r²SCAN+rVV10 with HSE06 band edges gives BaHBr (101)/RuSb2 (010) a valence band discontinuity ΔEv (positive if higher in BaHBr) of -1.97 eV and a conduction band discontinuity ΔEc (positive if higher in BaHBr) of 1.58 eV.

r²SCAN+rVV10 with HSE06 band edges gives ferroelectric orthorhombic ZrO2 (100)/HfO2 (001) (Pbca), lattice match 3 a valence band discontinuity ΔEv (positive if higher in ZrO2) of 0.114 eV and a conduction band discontinuity ΔEc (positive if higher in ZrO2) of -0.395 eV.